First-principles data

AlMo3 in P4/mmm
functional: GGA-PBEsol
bulk modulus: 225 GPa

LaScO3 (lanthanum scandium oxide) in P-6m2
functional: GGA-PBEsol
bulk modulus: 116 GPa

ScCuSn in F-43m
functional: DFT-LDA
bulk modulus: 106 GPa

NbWMo2 in Cmmm
functional: GGA-PBEsol
bulk modulus: 265 GPa

AlB2N2P in I-4m2
functional: PET-MAD-S 1.6 (machine-learned potential)
bulk modulus: 207 GPa

LuLi in Pm-3m, same cell size and shape as LuAu
functional: r2SCAN meta-GGA
bulk modulus: 48 GPa

cubic BaCl2 in Fm-3m
functional: DFT-LDA
bulk modulus: 39 GPa
expt.: BaCl2 (Pnma): bulk modulus = 47.2 GPa

Ta2AlB6 in R-3m
functional: PET-OMAD-S (machine-learned potential)
bulk modulus: 239 GPa